CuSnO₂, 2D sheet, in-plane ε_xx = ε_yy = +1.5%
functional: r²SCAN
remark: doubtful
work function: 5.21 eV

tungsten ditelluride, 2D sheet
functional: HSEsol
remark: doubtful
work function: 3.92 eV

tantalum disulfide, 2D sheet, in-plane ε_xx = ε_yy = +2%
functional: PBEsol
work function: 6.02 eV

TaMoS₄, 2D sheet, in-plane ε_xx = ε_yy = +4.5%
functional: r²SCAN
work function: 6.21 eV